Computed values

Task: estimate the DFT-r2SCAN result for Sc₂MgIn₂ in #127.
Answer: optical dielectric constant (real part, 633 nm) -5.4 and imaginary part of the relative permittivity at 633 nm 11

Task: estimate the r2SCAN+rVV10 result for Ag₂CuGeTe₄ in #82.
Answer: formation energy from the elements -0.07 eV/atom